Sr4ICl7 [Pm]
functional: PET-OMat-S (machine-learned potential)
bulk modulus B0: 24 GPa